According to DFT (r2SCAN), Sr2Au3Ga2 (Cmcm, No. 63) has an interband contribution to ε_2 at 0.5 eV of 81, an interband contribution to ε_2 at 0.75 eV of 44, an interband contribution to ε_2 at 1 eV of 34, an interband contribution to ε_2 at 1.25 eV of 26, an interband contribution to ε_2 at 1.5 eV of 18 and an interband contribution to ε_2 at 2 eV of 12.
According to DFT (r2SCAN), YP5 (P2_1/m, No. 11) has an average atomic basin volume of yttrium from Bader analysis of 15.7 Å^3 and an average atomic basin volume of phosphorus from Bader analysis of 21.4 Å^3.
At the DFT (r2SCAN) level, YPt6In (P4/mmm, No. 123) shows a mean atoms-in-molecules (AIM) charge on Y of 1.80 e, a mean atoms-in-molecules (AIM) charge on Pt of -0.49 e and a mean atoms-in-molecules (AIM) charge on In of 1.13 e.
According to DFT (r2SCAN), Rb5ThO5 (C2/m, No. 12) has an atomic volume of 22.6 Å³/atom.
At the DFT (r2SCAN) level, HfCo3B (Pm-3m, No. 221) shows a volume-normalised absorption cross-section of a small spherical particle in water over 400–700 nm of 12 μm²/μm³ and a volume-normalised absorption cross-section of a small spherical particle in water over 700–1350 nm of 4.0 μm²/μm³.
According to DFT (r2SCAN), Ba2LaReO6 (Fm-3m, No. 225) has a mean Re spin magnetic moment including the spin polarization it induces of 1.98 μB.
According to r2SCAN+SOC, K2ZnBr4 (P2_1, No. 4) has a r2SCAN E_g w/ SOC of 4.32 eV.
According to DFT (r2SCAN), Sc6Rh5Al7 (P6_3/mcm, No. 193) has a spectral width of the indefinite-permittivity range of 0.00 eV and an average interband contribution to Im(ε) in the 800–2500 nm range of 45.
According to r2SCAN+rVV10 shifted to the HSE06 gap, K2CeEr2S6 (C2/m, No. 12) has a long-wavelength index of refraction of 2.19, a high-frequency dielectric constant of 4.78, a n at 589 nm of 2.34, a long-wavelength Δn of 0.213, a birefringence value (Δn) at λ = 589 nm of 0.311 and a direct absorption onset at α = 1 μm⁻¹ of 2.74 eV.
According to DFT (r2SCAN), Y2W4Al3C3 (C2/c) has an Y-4d N(E_F) per eV per Y atom of 0.48, a W-5d N(E_F) per eV per W atom of 0.90, an Al-3p N(E_F) per eV per Al atom of 0.18 and a C-2p N(E_F) per eV per C atom of 0.099.
According to r2SCAN+rVV10, BaIrAs (P2_13, No. 198) has a formation energy of -0.91 eV/atom.
At the r2SCAN+SOC level, C16H19NO2S (P-1, No. 2) shows a hole-band spin splitting of 0.00 meV, a spin-splitting coefficient α_VB of 0.00 eV Å, a conduction-band spin splitting of 0.00 meV and a conduction band spin splitting parameter α_c of 0.00 eV Å.